Crystal  Case  Theory  Remark  In 1s XPS binding energy shift (initial-state approximation) referenced to the mean of all In sites in the defect-free film [eV]  Defect-induced initial-state shift in the In 1s binding energy of the same atom [eV]
a-InGaZnO4 (cooling rate 270 K/ps)  In atom (bonded to 5 O; to 6 O without the defect; 3.46 Å from the defect) at an O vacancy holding two H (charge +2; as one H on metal and a hydroxyl; the missing O was bonded to 2 In and 1 Ga; nearest metals Ga at 1.8 Å, In at 2.4 Å, Zn at 2.9 Å, In at 3.0 Å and In at 3.7 Å)  r²SCAN  not checked against measurements; a learned potential made the glass; without the cell's charged background, about 0.2 eV higher per unit of positive charge; with the core hole its sign may differ  0.30  0.22